Simulation summary

Q: What does HSE06 hybrid DFT give for a (110)-cut slab of Y$_2$ZnIn (about 8 Å thick, with Ga for the outermost In)?
A: The electronic DOS in a window of about ±0.2 eV centered on the Fermi energy is 0.565 states/eV per atom.

Task: estimate the MS-PBEl result for Au substituting for B in Mg$_3$BN$_3$ (P6$_3$/mmc) (1 in 6) (remark: doubtful: it includes the strain energy of another functional's geometry).
Answer: substitutional energy 5.05 eV

Task: estimate the DFT (PBEsol) result for Zr substituting for Hf (14-fold site) in Hf$_4$O (C2/c) (1 in 24).
Answer: substitutional energy -0.06 eV

Task: estimate the r2SCAN meta-GGA result for a barium-for-potassium substitution (BaK) in hexagonal K2AgCuTe2 (P-6m2, #187) (1 in 8) (remark: doubtful).
Answer: substitutional energy -0.22 eV

Q: What does DFT-LDA give for a neutral Ag vacancy in RbLiAg2Br4 (I222) (32-atom cell)?
A: The calculated width of the largest electronic gap close to E$_F$ is 1.720 eV and the calculated energy separation between the highest filled and lowest empty states is 0.000 eV.

Task: estimate the DFT (PBEsol) result for a neutral Ru vacancy (next to 1 Ni, 5 Ru and 7 Ta) in Ta$_5$Ru$_6$Ni (Immm) (24-atom cell, from the pure elements).
Answer: E$_f$ 1.96 eV

Q: What does HSE06 hybrid DFT give for Sb substituting for Ta in Ta4N5 (I4/m) (1 in 16)?
A: The electronic DOS in a window of about ±0.4 eV centered on the Fermi energy is 0.140 states/eV per atom.

Task: estimate the optB88-vdW result for a neutral Sn vacancy (site 3 of 3) in Sn3Si4Ge7 (Imm2) (28-atom cell, from the pure elements) (remark: doubtful: it includes the strain energy of another functional's geometry).
Answer: E$_f$ 1.79 eV